{"compound": "double perovskite La2O6PtZn", "system": "N_O defect, 4e site (0.26, 0.7, 0.05)", "method": "r2SCAN with HSE06 band edges", "unpaired electron count at charge +1": 2, "unpaired electron count at charge 0": 1, "unpaired electron count at charge -1": 0.00}